a-InGaZnO₄ (cooling rate 3 K/ps), H on metal at an O vacancy holding one H (charge -1; with two electrons trapped on metals) by LAK on r²SCAN geometries (remark: such values missed their lab check, which had only other elements; a learned potential made the glass; some sites may ionize in a larger cell; some sites include a lasting rearrangement of the glass; most sites are probably less stable than at charge +1) -> size of the quadrupole coupling C_Q of ²H (mean over the 4 sites where it's bonded to 2 In) 0.057 MHz, size of the quadrupole coupling C_Q of ²H (mean over the 3 sites where it's bonded to 1 In and 1 Zn) 0.057 MHz